WGeAs (space group C2/m, monoclinic) by r²SCAN => tungsten 5d density of states at the Fermi energy per eV per tungsten atom 0.25, germanium 4s density of states at the Fermi energy per eV per germanium atom 0.007, germanium 4p density of states at the Fermi energy per eV per germanium atom 0.039, arsenic 4s density of states at the Fermi energy per eV per arsenic atom 0.008, arsenic 4p density of states at the Fermi energy per eV per arsenic atom 0.029
Li3Hg (space group Fm-3m, cubic) by r²SCAN => mercury 5d density of states at the Fermi energy per eV per mercury atom 0.011
Sc2ZrRu2 (space group Cmmm, orthorhombic) by r²SCAN => scandium 3d density of states at the Fermi energy per eV per scandium atom 0.54, zirconium 4d density of states at the Fermi energy per eV per zirconium atom 0.30, ruthenium 4d density of states at the Fermi energy per eV per ruthenium atom 0.19
YCoNi2 (space group R-3m, rhombohedral) by r²SCAN => yttrium 4d density of states at the Fermi energy per eV per yttrium atom 0.54, cobalt 3d density of states at the Fermi energy per eV per cobalt atom 1.28, nickel 3d density of states at the Fermi energy per eV per nickel atom 0.55
Sr3Ag4Al2 (space group C2/m, monoclinic) by r²SCAN => strontium 4d density of states at the Fermi energy per eV per strontium atom 0.56, silver 4d density of states at the Fermi energy per eV per silver atom 0.044, aluminum 3p density of states at the Fermi energy per eV per aluminum atom 0.93
La4PN2 (space group Cmcm, orthorhombic) by r²SCAN => lanthanum 5d density of states at the Fermi energy per eV per lanthanum atom 0.67, lanthanum 4f density of states at the Fermi energy per eV per lanthanum atom 0.076, phosphorus 3p density of states at the Fermi energy per eV per phosphorus atom 0.057, nitrogen 2p density of states at the Fermi energy per eV per nitrogen atom 0.065
Mg3Al4 (space group R-3m, rhombohedral) by r²SCAN => aluminum 3p density of states at the Fermi energy per eV per aluminum atom 0.30
Zr2Pd2Zn3 (space group C2/m, monoclinic) by r²SCAN => zirconium 4d density of states at the Fermi energy per eV per zirconium atom 1.14, palladium 4d density of states at the Fermi energy per eV per palladium atom 0.16, zinc 3d density of states at the Fermi energy per eV per zinc atom 0.012